Calculations on an ordered alloy with Mg on 1 of 8 Al sites in AlN (P63mc) (wurtzite structure, neutral Al7MgN8 cell of symmetry P3m1, in tension along [0001], other stresses relaxed) with r²SCAN yield a true tensile stress σ at ε = 1% of 2.72 GPa, a true tensile stress σ at ε = 2.5% of 7.19 GPa, a true tensile stress σ at ε = 5% of 15.1 GPa, a true tensile stress σ at ε = 7.5% of 23.0 GPa, a true tensile stress σ at ε = 10% of 30.1 GPa and a true tensile stress σ at ε = 12.5% of 35.8 GPa. With PBEsol, we obtain for GaAs (F-43m, #216) (under uniaxial strain perpendicular to (111), in-plane lattice parameters fixed) a true tensile stress σ at ε = 1.2% of 1.67 GPa, a true tensile stress σ at ε = 3% of 3.97 GPa, a true tensile stress σ at ε = 6% of 7.31 GPa, a true tensile stress σ at ε = 9% of 9.92 GPa and a true tensile stress σ at ε = 12% of 11.7 GPa. Calculations on CoSi2 (Fm-3m, #225) (C1 (fluorite) structure, hydrostatic pressure held at 8 GPa, pulled along [111] with the remaining stresses relaxed to that hydrostatic state, stress and strain zeroed after pressurization) with PBEsol yield a true tensile stress σ at ε = 10% of 15.0 GPa, a true tensile stress σ at ε = 12.5% of 19.1 GPa, a true tensile stress σ at ε = 15% of 24.0 GPa, a true tensile stress σ at ε = 17.5% of 28.3 GPa, a true tensile stress σ at ε = 20% of 32.0 GPa and a true tensile stress σ at ε = 22.5% of 35.0 GPa. Calculations on InP (F-43m, #216) (stretched along [100] with all other stress components relaxed to a constant 8 GPa hydrostatic pressure, stress and strain in excess of their hydrostatic values) with RPBE yield a true tensile stress σ at ε = 1% of 0.54 GPa, a true tensile stress σ at ε = 2.5% of 1.40 GPa, a true tensile stress σ at ε = 5% of 2.99 GPa, a true tensile stress σ at ε = 7.5% of 4.77 GPa, a true tensile stress σ at ε = 10% of 6.69 GPa and a true tensile stress σ at ε = 12.5% of 8.73 GPa.